## VIrGe [No. 187]
r²SCAN results
magnetic moment per atom: 0.00 Bohr magnetons per atom

## SrPt2In [No. 51]
r²SCAN results
mean atoms-in-molecules (AIM) charge on Sr: 1.39 e
mean atoms-in-molecules (AIM) charge on Pt: -0.70 e
mean atoms-in-molecules (AIM) charge on In: 0.02 e

## Ba4CoRe2O12 [No. 166]
r2SCAN+U results
Pugh's ratio B/G: 2.08
longitudinal speed of sound: 4.89 km s⁻¹
speed of sound (transverse waves): 2.64 km s⁻¹
average sound velocity: 2.95 km s⁻¹
θ_Debye: 366 K
κ_min: 0.98 W m⁻¹ K⁻¹

## HoTaO4 [P2/c]
r2SCAN shifted to the HSE06 gap results
zero-frequency electronic refractive index: 2.04
electronic contribution to the dielectric constant: 4.16
real refractive index (589 nm): 2.07
long-wavelength Δn: 0.110
birefringence value (Δn) at λ = 589 nm: 0.119
V-number: 44

## GaAlSn [No. 11], 119Sn Mössbauer effect
r²SCAN results
chemical isomer shift of tin relative to SnO2 or CaSnO3: 2.45 mm/s
quadrupolar splitting for Sn: -0.59 mm/s
EFG V_zz (Sn): 7.11 ×10²¹ V/m²
EFG asymmetry parameter η at the Sn site: 0.21

## ordered W0.75Mo0.25Se0.5S1.5 [No. 187]
r2SCAN+rVV10 results
calculated direct gap E_g,dir with spin-orbit coupling included: 0.57 eV

## MgPd2PtO6 [No. 65]
r²SCAN results
mean atomic volume: 11.1 Å3/atom

## HfNb2Au6 [No. 166]
r²SCAN results
Hf 5d electron count per atom (filled states): 3.1
occupied Hf 5d band center relative to the Fermi level: -2.88 eV
Nb 4d electron count per atom (filled states): 4.4
occupied Nb 4d band center relative to the Fermi level: -2.47 eV
Au 5d electron count per atom (filled states): 9.6
occupied Au 5d band center relative to the Fermi level: -5.25 eV